clean gold (111) surface, ordered monolayer of the sulfonic acid C10H5F17O3S (R-SO3H → RSO3* + ½ H2, R = 1H,1H,2H,2H-perfluorodecyl), molecular coverage 2.75 nm⁻², 1 per periodic cell
functional: rev-vdW-DF2
remark: this kind of calculation missed its lab check; such tilts were far too large; without the herringbone reconstruction
tilt angle of the tails relative to the surface normal: 49 degrees

bare tetragonal SrTiO3(001), TiO2-ended, ordered monolayer of the carboxylic acid C19H38O2 (R-COOH → RCOO* + H*, R = octadecyl, H* on a surface anion), molecular coverage 3.3 nm⁻², 1 per periodic cell
functional: rev-vdW-DF2
remark: this kind of calculation missed its lab check; such tilts were far too large
tilt angle of the tails relative to the surface normal: 55 degrees

unpassivated (010) face of β-Ga₂O₃, ordered monolayer of the alcohol C10H5F17O (R-OH → RO* + H*, R = 1H,1H,2H,2H-perfluorodecyl, H* on a surface anion), molecular coverage 1.46 nm⁻², 1 per periodic cell
functional: rev-vdW-DF2
remark: this kind of calculation missed its lab check; such tilts were far too large; includes a rearrangement of the surface
tilt angle of the tails relative to the surface normal: 76 degrees

clean tungsten (110) surface, ordered monolayer of the alcohol C10H5F17O (R-OH → RO* + ½ H2, R = 1H,1H,2H,2H-perfluorodecyl), molecular coverage 2.83 nm⁻², 1 per periodic cell
functional: rev-vdW-DF2
remark: this kind of calculation missed its lab check; such tilts were far too large
tilt angle of the tails relative to the surface normal: 48 degrees